With transition-state theory on r²SCAN+rVV10, we obtain for methoxytrimethylsilane adsorbed on amorphous HfO2 with 6.7 OH/nm² (1.19 nm² cell, gas at 10 Pa) (remark: not checked against measurements; one patch of a glass that a learned potential made) a log10 θeq of the intact molecule at 250 °C, neglecting reactions of -3.2.

With DFT-PBEsol, we obtain for a defect pair of a vacancy on the Ga sublattice and a substitutional Si impurity at the Ga site (V_Ga–Si_Ga) in cubic gallium phosphide (in the lowest form on its migration path) (remark: not checked against measurements) a relaxation volume (charge state -2, electron reservoir at the VBM) of -20.7 Å3 and an Ω_rel for q = -2 with EF at the conduction-band minimum of -13.9 Å3.

Calculations on Pd at a substitutional site (Pd_Ir) in face-centered cubic iridium with DFT-PBEsol (remark: this method missed its lab check) yield a hydrostatic strain-induced shift in formation energy at ΔV/V = -1.5% of 11 meV, a hydrostatic strain-induced shift in formation energy at ΔV/V = +1.5% of -15 meV, a formation energy relative to the unstrained crystal at -2% biaxial strain in the (111) plane of 0 meV, a formation energy relative to the unstrained crystal at +2% biaxial strain in the (111) plane of -50 meV, a formation energy change ΔE_form (uniaxial stress ∥ [100], -1% strain) of 1 meV and a formation energy change ΔE_form (uniaxial stress ∥ [100], +1% strain) of -6 meV.

With r²SCAN-D4//ωB97X-D3(BJ), we obtain for gaseous SiF3(NiPr2) (name: (diisopropylamino)trifluorosilane) (remark: not checked against measurements) a VIE of 8.65 eV and an adiabatic IP of 8.17 eV.

With r²SCAN-D4//ωB97X-D3(BJ), we obtain for the gas-phase dissociative ionization e⁻ + NHSiMe3 → (CH3)2SiNH⁺ + CH3 + 2 e⁻ (parent molecule: trimethylsilylaminyl radical) (remark: not checked against measurements) a thermochemical onset at 0 K of 9.86 eV.

Calculations on polar orthorhombic (Pca21) ZrO2 with La on 6.25% of the cation sites and Nb on 6.25% of the cation sites ((001) film at 0% biaxial strain, one quasi-random Zr28La2Nb2O64 cell) with r²SCAN+rVV10 yield a density of 6.077 g/cm³ and an effective frequency of the polar phonons of 287 cm-1.

With ωB97M-V/SMD//B3LYP-D4 with no outer waters, we obtain for [Hf(C3H2O4)(OH)4]2− in water (octahedral, singlet, ligand bound by 2 carboxyl O; ligand, in any protonation state: malonate) a minimum Wiberg bond order between Hf and a carboxyl O of the ligand of 0.40, a greatest Wiberg BO of any Hf–O(carboxy) bond of 0.42, a smallest WBI between Hf and coordinated OH⁻ of 0.68 and a WBI_max(Hf–OH) of 0.77.

With optB88-vdW//rev-vdW-DF2, we obtain for CHC(C)OH* → CHC(C)O* + H* on Rh(211) (remark: not checked against measurements) a ΔEr (each adsorbed species calculated separately) of 0.15 eV.